Computed values

## SnSi2O6 (C2), on the lattice of Si2GeO6
PBE+U results
calculated energy gap: 3.33 eV

## TaNbCo4 (P-6m2)
GGA-PBEsol results
calculated energy gap: 0.00 eV

## Mg3CdS4 (P-43m), -1.5% biaxial strain in the (111) plane
PBE0@PBE results
calculated energy gap: 4.46 eV

## In4TeSeS2, free-standing 2D crystal, uniaxial strain of +1% in the sheet plane, transverse to the shortest primitive vector
HSE06@PBE results
calculated energy gap: 2.03 eV

## ReMo$_2$WS$_8$ (Pmm2, #25), +1.5% [001] uniaxial strain
optB88-vdW results
calculated energy gap: 0.00 eV

## ordered W$_{0.5}$Mo$_{0.5}$Te$_2$ (P$\bar{6}$m2, #187)
PBE0 results
calculated energy gap: 1.88 eV

## Hf2Si2PI (P4mm)
GGA-PBEsol results
calculated energy gap: 0.00 eV

## ordered GeS$_{0.25}$Te$_{0.75}$ (Pm, #6), +2% [001] uniaxial strain
optB88-vdW results
remark: doubtful: the k-points may have missed a band edge, or a crossing of bands
calculated energy gap: 0.31 eV

## PtVTe$_4$ (P2/m, #10), +0.75% [001] uniaxial strain
LDA results
calculated energy gap: 0.00 eV

## TiZrPb$_2$O$_6$ (P4mm, #99)
HSE results
calculated energy gap: 3.06 eV

## SrBa$_2$Si$_6$N$_2$O$_{12}$ (P3, #143), 6 GPa
HSE06@PBE results
calculated energy gap: 6.59 eV

## ordered MoS$_{0.5}$Se$_{1.5}$ (P3m1, #156), +1% equibiaxial strain in (0001)
HSE06@PBE results
calculated energy gap: 1.13 eV

## zinc-blende AlN, +1.6% [111] uniaxial strain
PBE0 results
calculated energy gap: 5.21 eV
observed: unstrained AlN (zincblende, F-43m): band gap = 5.4 eV (indirect)

## Si$_2$N$_2$O (Cmc2$_1$, #36), 16 GPa
HSEsol results
calculated energy gap: 7.19 eV

## ordered Al$_{0.75}$In$_{0.25}$N (P6$_3$mc, #186), +3% equibiaxial strain in (0001)
HSE06@PBE results
calculated energy gap: 3.53 eV

## Mg2ZnO3 (P-6m2)
PBE0@PBE results
calculated energy gap: 4.47 eV